DFT results

According to DFT-PBE, In2Ga3As2N3 (C2, #5) (remark: doubtful: it includes the strain energy of another functional's geometry) has an energy of mixing from In2Ga3As5 and In2Ga3N5 in the C2 structure of 133.8 meV/atom.